Task: estimate the r2SCAN result for GaAlNSb [Pm, no. 6].
Answer: ρ_calc 5.279 g/cm^3 and mean NN distance 2.122 Å

Task: estimate the r2SCAN result for BaSrH2Br4 [P1, no. 1] (P1 chemical order, 58% hetero-pairs).
Answer: ρ_calc 3.971 g/cm^3, mean NN distance 2.464 Å, a-axis length 7.733 Å, length of lattice vector b 8.498 Å and lattice parameter c 11.46 Å

Q: What does HSE06 give for Ag2CdGeTe3S [Cm, no. 8] (Cm chemical order, 50% hetero-pairs)?
A: The ρ_calc is 5.653 g/cm^3, the mean NN distance is 2.515 Å, the a-axis length is 12.10 Å, the length of lattice vector b is 8.948 Å, the lattice parameter c is 8.856 Å and the interaxial angle β in the conventional cell is 91.33 deg.

Q: What does HSE06 give for Al3BP4 [R3m, no. 160]?
A: The ρ_calc is 2.452 g/cm^3, the mean NN distance is 2.215 Å, the a-axis length is 3.704 Å, the lattice parameter c is 36.87 Å and the average first-shell bond length around the P site is 2.276 Å.

Q: What does r2SCAN give for CaRuN3 [Cmcm, no. 63]?
A: The ρ_calc is 4.455 g/cm^3, the mean NN distance is 1.724 Å, the a-axis length is 3.952 Å, the length of lattice vector b is 11.91 Å, the lattice parameter c is 5.802 Å and the average Ru-site bond length (4 nearest neighbors) is 1.912 Å.

Task: estimate the PBEsol result for V2Ir [Fd-3m, no. 227].
Answer: ρ_calc 12.62 g/cm^3, mean NN distance 2.529 Å, a-axis length 6.765 Å and average V-site bond length (6 nearest neighbors) 2.392 Å

Task: estimate the r2SCAN result for MnIr4CuCd2 [P4/mmm, no. 123] (remark: doubtful: two programs disagree under PBEsol).
Answer: ρ_calc 15.22 g/cm^3

In experiments on NaAlO2 (Pna21), the density is 2.69 g/cm³.
Task: estimate the HSE06 result for NaAlO2 [P63/mmc, no. 194].
Answer: ρ_calc 3.073 g/cm^3, mean NN distance 1.970 Å, a-axis length 2.895 Å, lattice parameter c 12.20 Å and average Na-site bond length (2 nearest neighbors) 2.078 Å

Task: estimate the r2SCAN result for W2MoSiC4 [P3m1, no. 156] (P3m1 chemical order, 30% hetero-pairs).
Answer: ρ_calc 9.272 g/cm^3, mean NN distance 1.965 Å, a-axis length 3.116 Å and lattice parameter c 22.98 Å

Q: What does r2SCAN give for Cd7SSe5Te [R3m, no. 160]?
A: The ρ_calc is 6.816 g/cm^3, the mean NN distance is 2.833 Å, the a-axis length is 4.033 Å, the lattice parameter c is 69.60 Å and the average Cd-site bond length (6 nearest neighbors) is 2.859 Å.

Q: What does r2SCAN+D3(BJ) give for Ti6P3Se4S2 [C2/m, no. 12]?
A: The ρ_calc is 4.555 g/cm^3, the mean NN distance is 2.462 Å, the a-axis length is 6.028 Å, the length of lattice vector b is 10.44 Å, the lattice parameter c is 9.021 Å and the interaxial angle β in the conventional cell is 102.6 deg.

Q: What does r2SCAN give for CsPbI3 [Cmcm, no. 63]?
A: The ρ_calc is 5.092 g/cm^3, the mean NN distance is 3.375 Å, the a-axis length is 4.783 Å, the length of lattice vector b is 15.84 Å, the lattice parameter c is 12.41 Å and the average Cs-site bond length (8 nearest neighbors) is 3.959 Å.

Task: estimate the HSE06 result for Hg2Be4Se3Te3 [P3m1].
Answer: ρ_calc 6.213 g/cm^3, mean NN distance 2.387 Å, a-axis length 4.022 Å, lattice parameter c 20.16 Å and average Hg-site bond length (4 nearest neighbors) 2.684 Å

Task: estimate the PBEsol result for TaNbMn [Imma, no. 74].
Answer: ρ_calc 11.75 g/cm^3, mean NN distance 2.622 Å, a-axis length 5.127 Å, length of lattice vector b 5.260 Å, lattice parameter c 6.891 Å and average Nb-site bond length (6 nearest neighbors) 2.555 Å

Task: estimate the HSE06 result for KLuTe2 [P63/mmc, no. 194].
Answer: ρ_calc 5.598 g/cm^3, mean NN distance 3.174 Å, a-axis length 4.415 Å, lattice parameter c 16.49 Å and average K-site bond length (6 nearest neighbors) 3.526 Å

Q: What does r2SCAN give for CrMo2C2 [R-3m, no. 166]?
A: The ρ_calc is 8.016 g/cm^3, the mean NN distance is 2.092 Å, the a-axis length is 3.042 Å, the lattice parameter c is 20.77 Å and the average Cr-site bond length (6 nearest neighbors) is 2.119 Å.

Task: estimate the HSE06 result for Mg2Hg3Zn2Se7 [R3m, no. 160].
Answer: ρ_calc 5.917 g/cm^3, mean NN distance 2.560 Å, a-axis length 4.223 Å, lattice parameter c 72.71 Å and average Se-site bond length (4 nearest neighbors) 2.592 Å

Q: What does r2SCAN give for Sn2Pb3S2Se3 [R3m, no. 160]?
A: The ρ_calc is 7.013 g/cm^3, the mean NN distance is 2.986 Å, the a-axis length is 4.266 Å, the lattice parameter c is 52.29 Å and the average Pb-site bond length (6 nearest neighbors) is 3.035 Å.

Q: What does r2SCAN give for Cr4Al23 [P63/mmc, no. 194]?
A: The ρ_calc is 3.353 g/cm^3, the mean NN distance is 2.592 Å, the a-axis length is 7.545 Å, the lattice parameter c is 16.65 Å and the average Cr-site bond length (12 nearest neighbors) is 2.636 Å.

Task: estimate the rVV10 result for NbMn2Te6 [C2/m, no. 12].
Answer: ρ_calc 6.625 g/cm^3, mean NN distance 2.679 Å, a-axis length 16.36 Å, length of lattice vector b 3.760 Å, lattice parameter c 8.403 Å and interaxial angle β in the conventional cell 110.1 deg

Q: What does r2SCAN+D3(BJ) give for Pd3TeSe5 [R3]?
A: The ρ_calc is 7.571 g/cm^3, the mean NN distance is 2.544 Å, the a-axis length is 6.575 Å, the lattice parameter c is 14.79 Å and the average Pd-site bond length (6 nearest neighbors) is 2.555 Å.

Task: estimate the PBEsol result for NpP [Pm-3m, no. 221].
Answer: ρ_calc 12.20 g/cm^3, mean NN distance 2.873 Å, a-axis length 3.317 Å and average P-site bond length (10 nearest neighbors) 2.961 Å

Task: estimate the PBEsol result for Au7Cu [I4/mmm].
Answer: ρ_calc 18.28 g/cm^3, mean NN distance 2.812 Å, a-axis length 4.030 Å, lattice parameter c 16.13 Å and average Au-site bond length (12 nearest neighbors) 2.856 Å

Task: estimate the r2SCAN result for Ti4MgSiC2 [P-6m2].
Answer: ρ_calc 3.933 g/cm^3, mean NN distance 2.300 Å, a-axis length 3.072 Å, lattice parameter c 13.84 Å and average Mg-site bond length (12 nearest neighbors) 3.109 Å

Q: What does r2SCAN give for ScB4N5 [Imm2, no. 44]?
A: The ρ_calc is 3.640 g/cm^3, the mean NN distance is 1.622 Å, the a-axis length is 2.673 Å, the length of lattice vector b is 14.79 Å, the lattice parameter c is 3.651 Å and the average Sc-site bond length (4 nearest neighbors) is 2.064 Å.

Q: What does r2SCAN give for Pb2ScTaO6 [Pmm2, no. 25]?
A: The ρ_calc is 8.850 g/cm^3, the mean NN distance is 2.050 Å, the a-axis length is 4.024 Å, the length of lattice vector b is 8.140 Å, the lattice parameter c is 4.218 Å and the average Sc-site bond length (6 nearest neighbors) is 2.098 Å.

Q: What does r2SCAN give for V2ZrTaW4Si4 [Amm2, no. 38]?
A: The ρ_calc is 11.40 g/cm^3, the mean NN distance is 2.536 Å, the a-axis length is 8.544 Å, the length of lattice vector b is 4.980 Å, the lattice parameter c is 8.368 Å and the average V-site bond length (15 nearest neighbors) is 2.938 Å.

Q: What does PBEsol give for Hf4FeZn3 [P4/mmm, no. 123] (alternating spin-up and spin-down (100) planes)?
A: The ρ_calc is 12.04 g/cm^3 and the mean NN distance is 2.769 Å.

Q: What does PBEsol give for Co3Zn2B2 [Cmmm, no. 65] (alternating spin-up and spin-down (001) planes)?
A: The ρ_calc is 8.181 g/cm^3 and the mean NN distance is 2.086 Å.

Task: estimate the rVV10 result for C2H5SbO2 [P1, no. 1] (at 4 GPa).
Answer: ρ_calc 3.037 g/cm^3, mean NN distance 1.300 Å and average Sb-site bond length (3 nearest neighbors) 1.891 Å

Q: What does r2SCAN give for CuInSeS [P-4, no. 81]?
A: The ρ_calc is 5.261 g/cm^3, the mean NN distance is 2.391 Å, the a-axis length is 5.662 Å, the lattice parameter c is 11.40 Å and the average In-site bond length (4 nearest neighbors) is 2.556 Å.

Task: estimate the PBEsol result for Hf2Mn [C2/m, no. 12].
Answer: ρ_calc 12.96 g/cm^3, mean NN distance 2.491 Å, a-axis length 10.14 Å, length of lattice vector b 4.249 Å, lattice parameter c 6.174 Å and interaxial angle β in the conventional cell 127.5 deg